Computed values

## isolated slab with 8 metal-atom layers built from bulk P21/c HfO<sub>2</sub> in the (-111) orientation, pristine surface
one-shot HSE06 on r²SCAN+rVV10 orbitals and geometries results
remark: not checked against measurements; the k-mesh can miss a band edge
ionisation energy (mean of both faces): 7.60 eV
electron affinity (mean of both faces): 2.23 eV
calculated band gap (counting any surface states): 5.36 eV